Computed values

HISS gives Nb7Mo [I4/mmm] a DOS within ~0.4 eV of EF of 1.046 states/eV per atom.

hybrid DFT (HSE06) predicts that a S-on-N substitution (SN) in δ′-dititanium nitride (1/10 substitution) has a DOS within ~0.4 eV of EF of 0.321 states/eV per atom.